DFT results

At the PBEsol + non-self-consistent spin-orbit coupling on rescaled r²SCAN geometries level, a freestanding 0.67-nm-thick (111)-oriented thin film of cubic niobium (Im$\bar{3}$m) (conduction along [1$\bar{2}$1] at 300 K, 7 atomic planes thick) (remark: not checked against measurements; functionals differ widely on its moments) shows a ballistic electrical conductance per unit transverse length of 6.05 G₀/nm, a ballistic conductance normalised to cross-sectional area of 0.706 ×10¹⁵ S/m², an area-normalized ballistic conductance relative to bulk of 0.367 and a conductivity relative to bulk at the same constant relaxation time of 0.207.